formula & symmetry & theory & 400–700 nm absorption cross section per volume of a sphere in water in the small-particle limit [μm²/μm³] & 700–1350 nm absorption cross section per volume of a sphere in water in the small-particle limit [μm²/μm³] \\
\hline
Ni4AlSi & C2/m & r²SCAN & 26 & 6.3 \\
Fe6Al2B & Fm-3m & r²SCAN & 17 & 6.1 \\
YPtZn2Al & Imm2 & r²SCAN & 21 & 3.8 \\
Ir2Al2Si & P-3m1 & r²SCAN & 18 & 8.1 \\
Zn3In5 & Cmmm & r²SCAN & 3.0 & 0.86 \\
Ba4TiNb3O12 & Im-3m & r²SCAN+U & 2.9 & 43 \\
Ti2Fe3Ge & P6_3/mmc & r²SCAN & 13 & 3.9 \\
ErPt2Si2 & P4/nmm & r²SCAN & 20 & 7.9 \\
V5Cr4Pd & P4/mmm & r²SCAN & 7.9 & 5.2 \\
CaAg2Zn3 & P6/mmm & r²SCAN & 30 & 2.3 \\
Sc2ZrInB & P4/mmm & r²SCAN & 12 & 5.3 \\
La2Mg12Ag5 & R-3m & r²SCAN & 20 & 4.4 \\